DFT results

We ran MACE-MPA-0 (machine-learned potential) on AuZnAs (space group P-43m, No. 215) and found that its formation energy is 0.0 eV/atom. When VTa2TiN4 (space group P3m1, No. 156) is calculated with PBEsol, the formation energy is -1.3 eV/atom.